Computed values

Al6As3In2Sb5 (space group P3m1, No. 156), -1.5% biaxial strain in the (0001) plane, other dimensions held; r²SCAN (remark: doubtful: the gap is so narrow that the bands may be crossed or inverted); computed Eg: 0.1 eV
Bi2CuKO2Se2 (space group P-4m2, No. 115); TASK; electron band mass: 0.22 m0
AgClRb2 (space group Cmcm, No. 63); SevenNet-0 (machine-learned potential) (remark: without LO-TO splitting); maximum zone-center phonon frequency (no LO-TO splitting): 153 1/cm
H6Rb3Rh (space group Fm-3m, No. 225); GGA-PBEsol; K0: 25 GPa
CdHgMgTe4Zn (space group Pmm2, No. 25), +1% uniaxial strain along [010]; HSE12s; computed minimum direct energy gap: 1.538 eV
SrCr7O12 (space group Im-3); HSEsol; computed Eg: 0.0 eV
O9Pb3RuTiZr (space group Amm2, No. 38), +2.4% biaxial strain in the (100) plane; PBEsol+DMFT; largest local d moment surviving at long times in the paramagnet: 1.493 μB; instantaneous d-shell moment (maximum over sites): 1.954 μB; quasiparticle mass enhancement 1/Z: 4.063
Cu7W (space group Fm-3m, No. 225); r²SCAN; V/N: 12 Å³/atom
F8IO2Sb (space group P2_1/c, No. 14), at 8 GPa; LDA; computed Eg: 1.0 eV
AgAu3La4 (space group Pmm2, No. 25); r²SCAN; density of states within about 0.2 eV of the Fermi energy: 0.716 states/eV per atom; Hill-averaged shear modulus GH: 13.72 GPa; Young's modulus (Voigt–Reuss–Hill average): 38.48 GPa; νH: 0.402; polycrystalline longitudinal elastic wave velocity vl: 2.998 km s⁻¹; isotropic aggregate VS: 1.214 km s⁻¹
Co3Ti (space group I4/mmm, No. 139); GGA-PBEsol; C12: 180.2 GPa; C13: 181.3 GPa; C33: 254.8 GPa; C44: 121.2 GPa; highest spin moment of any atom: 1.171 μB; νH: 0.329
Pd2Ge (space group P4/nmm); GGA-PBEsol; V/N: 15 Å³/atom